Calculated properties

| Formula | Symmetry | System | Functional | Computed band-gap energy [eV] | experiment |
|---|---|---|---|---|---|
| U2PtC2 (uranium platinum carbide) | I4/mmm, no. 139 | (110) face, 7.4 Å thick | DFT (r2SCAN) | 0.00 | bulk U2PtC2 (tetragonal, I4/mmm): band gap 0 eV (a metal, no gap) |